r²SCAN predicts that the (101) surface of Nd3SbO7 (space group Cmcm) has a surface energy of 1.15 J/m2.

r2SCAN+rVV10 predicts that CuZn2AlSe4 (100) (space group I-4) has a surface energy of 0.90 J/m2.

r²SCAN predicts that ε-tantalum mononitride (10-11) (space group P-62m) has a surface energy of 2.58 J/m2.

r2SCAN+rVV10 predicts that Ba5In4Bi5 (001) (space group P4nc) has a surface energy of 0.54 J/m2.